Calculations on orthorhombic TiTaCr in Amm2, no. 38 with r2SCAN yield a paramagnetic Curie–Weiss temperature of -367 K.

With r2SCAN, we obtain for Sc2Mg2C in R-3m a net spin moment of 0.00 μB per atom.

With r2SCAN, we obtain for Bi3TiSbO9 in P21 a conduction-band polaron mass of 6.5 m0.

With r2SCAN, we obtain for Na4Pu3TiS8 in C2/m a net spin moment of 1.00 μB per atom.